Calculated properties

| Formula | System | Theory | Length of the newly formed Al-N bond in the product [Å] |
|---|---|---|---|
| β-Si₃N₄ (0001) surface with NH₂ and NH densities of 6.0 and 6.0 nm⁻², respectively | reaction N-AlEt2* + NH3 → N-AlEt(NH2)* + C2H6 (co-reactant's ligand exchange; following N-H* + AlEt3 → N-AlEt2* + C2H6; the grafted Al is bonded to one N and two NH2 of the surface), 1.50 nm² cell | r2SCAN+rVV10 | 1.86 |
| AlN(101̄0) passivated with NH₂ on Al and H on N, one on each top-layer atom | reaction N-AlMe2* + NH3 + NH3 → N-AlMe(NH2)* + CH4 + NH3 (co-reactant's ligand exchange; following N-H* + AlMe3 → N-AlMe2* + CH4; the grafted Al is bonded to one N and one NH2 of the surface), 0.93 nm² cell | r2SCAN+rVV10 | 1.83 |